Within HSE06, Co on the Ti site (Co(Ti)) in anatase titanium dioxide (charge -1, spin 2, about Cs symmetry, nucleus: Co with 6 O at 1.88 to 2.09 Å, part of the defect and with the most spin) (remark: transition-metal guests' couplings missed their lab check; the orbital term is left out, and may be large) is found to have a smallest-magnitude principal value of the ⁵⁹Co hyperfine tensor of -68.7 MHz, a ⁵⁹Co principal A value (middle by magnitude) of -211 MHz, a principal value of A(⁵⁹Co) with the largest absolute value of -214 MHz and a core-polarisation part of A_iso(⁵⁹Co) of -208 MHz.